First-principles data

formula  functional  remark  result
Pb(111)/GaN(11−20) (wurtzite structure) interface  r²SCAN+rVV10  -  spacing 2.30 Å
TaSi₂–BP(110) interface  r²SCAN with HSE06 band edges  this method failed a lab check: a barrier's change between two contacts on one III–V crystal; this method failed a lab check: a barrier's change between two nitrides or other such compounds on Si or Ge  electron barrier 1.36 eV; hole barrier 0.59 eV